Calculated properties

the gas-phase oxidative addition Pt(CH3)2(CO) + GeH4 → PtH(GeH3)(CH3)2(CO); collision-limit rate theory on CCSD(T)//ωB97X-D3(BJ) (remark: the same calculation in ωB97M-V missed its lab check on rates; no saddle was found, and the real rate may be far lower; a species has a lower, rearranged form; may be far slower at low pressure; the bond is only partly broken in the product); log10 k$_{∞}$ at 100 °C (upper limit, k$_{∞}$ in cm³ molecule⁻¹ s⁻¹): -9.5; log10 k$_{∞}$ at 200 °C (upper limit, k$_{∞}$ in cm³ molecule⁻¹ s⁻¹): -9.5; log10 k$_{∞}$ at 300 °C (upper limit, k$_{∞}$ in cm³ molecule⁻¹ s⁻¹): -9.4; log10 k$_{∞}$ at 400 °C (upper limit, k$_{∞}$ in cm³ molecule⁻¹ s⁻¹): -9.4
bimolecular gas-phase abstraction step SiCl$_{3}$ + Ta(CH$_{3}$)$_{3}$Cl$_{2}$ → SiCl$_{4}$ + Ta(CH$_{3}$)$_{3}$Cl; collision-limit rate theory on CCSD(T)//ωB97X-D3(BJ) (remark: not checked against measurements; no saddle was found, and the real rate may be far lower; a second search found a slower path, over a saddle; strong spin-orbit coupling is left out); log10 k$_{∞}$ at 100 °C (upper limit, k$_{∞}$ in cm³ molecule⁻¹ s⁻¹): -9.6; log10 k$_{∞}$ at 200 °C (upper limit, k$_{∞}$ in cm³ molecule⁻¹ s⁻¹): -9.6; log10 k$_{∞}$ at 300 °C (upper limit, k$_{∞}$ in cm³ molecule⁻¹ s⁻¹): -9.5; log10 k$_{∞}$ at 400 °C (upper limit, k$_{∞}$ in cm³ molecule⁻¹ s⁻¹): -9.5
the gas-phase oxidative addition Ir(Me-amd)(CO) + HI → IrH(Me-amd)I(CO), Me-amd: N,N'-dimethylacetamidinate; collision theory for hard spheres 5 Å across (remark: not checked against measurements; no saddle was found, and the real rate may be far lower; may be far slower at low pressure); log10 k$_{∞}$ at 100 °C (upper limit, k$_{∞}$ in cm³ molecule⁻¹ s⁻¹): -9.6; log10 k$_{∞}$ at 200 °C (upper limit, k$_{∞}$ in cm³ molecule⁻¹ s⁻¹): -9.6; log10 k$_{∞}$ at 300 °C (upper limit, k$_{∞}$ in cm³ molecule⁻¹ s⁻¹): -9.5; log10 k$_{∞}$ at 400 °C (upper limit, k$_{∞}$ in cm³ molecule⁻¹ s⁻¹): -9.5
homogeneous gas reaction ScCl$_{3}$ + SiHCl → Sc(SiHCl$_{2}$)Cl$_{2}$ (bond insertion); collision theory for hard spheres 5 Å across (remark: not checked against measurements; no saddle was found, and the real rate may be far lower; may be far slower at low pressure); log10 k$_{∞}$ at 100 °C (upper limit, k$_{∞}$ in cm³ molecule⁻¹ s⁻¹): -9.5; log10 k$_{∞}$ at 200 °C (upper limit, k$_{∞}$ in cm³ molecule⁻¹ s⁻¹): -9.4; log10 k$_{∞}$ at 300 °C (upper limit, k$_{∞}$ in cm³ molecule⁻¹ s⁻¹): -9.4; log10 k$_{∞}$ at 400 °C (upper limit, k$_{∞}$ in cm³ molecule⁻¹ s⁻¹): -9.4
protolytic elimination of HF from Nb(OH)3F2 + H2O to form Nb(OH)4F in the gas phase; collision-limit rate theory on PW6B95-D3(BJ)//ωB97X-D3(BJ) (remark: the same calculation in ωB97M-V missed its lab check on rates; no saddle was found, and the real rate may be far lower); log10 k$_{∞}$ at 100 °C (upper limit, k$_{∞}$ in cm³ molecule⁻¹ s⁻¹): -15.3; log10 k$_{∞}$ at 200 °C (upper limit, k$_{∞}$ in cm³ molecule⁻¹ s⁻¹): -14.1; log10 k$_{∞}$ at 300 °C (upper limit, k$_{∞}$ in cm³ molecule⁻¹ s⁻¹): -13.3; log10 k$_{∞}$ at 400 °C (upper limit, k$_{∞}$ in cm³ molecule⁻¹ s⁻¹): -12.7
gas-phase reaction Al(CH3CH(CH3)O)(CH3)2 + Si(OH)2(OSiH3)2 → Al(OSi(OH)(OSiH3)2)(CH3)2 + CH3CH(CH3)OH, second reactant: a molecular model of a geminal silanol; surface modeled: silica; collision-limit rate theory on PBE0-D3(BJ)//ωB97X-D3(BJ) (remark: not checked against measurements; no saddle was found, and the real rate may be far lower; the pair has a much lower bound form, so the molecule may stay on the site instead; the new group bends back onto the metal, which a surface may not allow); log10 k$_{∞}$ at 100 °C (upper limit, k$_{∞}$ in cm³ molecule⁻¹ s⁻¹): -9.6; log10 k$_{∞}$ at 200 °C (upper limit, k$_{∞}$ in cm³ molecule⁻¹ s⁻¹): -9.5; log10 k$_{∞}$ at 300 °C (upper limit, k$_{∞}$ in cm³ molecule⁻¹ s⁻¹): -9.5; log10 k$_{∞}$ at 400 °C (upper limit, k$_{∞}$ in cm³ molecule⁻¹ s⁻¹): -9.4
protolytic elimination of HCl from Sc(NH$_{2}$)$_{2}$Cl + NH$_{3}$ to form Sc(NH$_{2}$)$_{3}$ in the gas phase; collision-limit rate theory on CCSD(T)//ωB97X-D3(BJ) (remark: the same calculation in ωB97M-V missed its lab check on rates; no saddle was found, and the real rate may be far lower; the pair may be trapped as a complex); log10 k$_{∞}$ at 100 °C (upper limit, k$_{∞}$ in cm³ molecule⁻¹ s⁻¹): -26.6; log10 k$_{∞}$ at 200 °C (upper limit, k$_{∞}$ in cm³ molecule⁻¹ s⁻¹): -22.9; log10 k$_{∞}$ at 300 °C (upper limit, k$_{∞}$ in cm³ molecule⁻¹ s⁻¹): -20.5; log10 k$_{∞}$ at 400 °C (upper limit, k$_{∞}$ in cm³ molecule⁻¹ s⁻¹): -18.8
gas-phase reaction ZnCl$_{2}$ + (CH$_{3}$)$_{3}$CNH$_{2}$ → Zn((CH$_{3}$)$_{3}$CNH)Cl + HCl; collision-limit rate theory on ωB97M-V//ωB97X-D3(BJ) (remark: this method missed its lab check on rates; no saddle was found, and the real rate may be far lower); log10 k$_{∞}$ at 100 °C (upper limit, k$_{∞}$ in cm³ molecule⁻¹ s⁻¹): -23.4; log10 k$_{∞}$ at 200 °C (upper limit, k$_{∞}$ in cm³ molecule⁻¹ s⁻¹): -20.4; log10 k$_{∞}$ at 300 °C (upper limit, k$_{∞}$ in cm³ molecule⁻¹ s⁻¹): -18.4; log10 k$_{∞}$ at 400 °C (upper limit, k$_{∞}$ in cm³ molecule⁻¹ s⁻¹): -17.0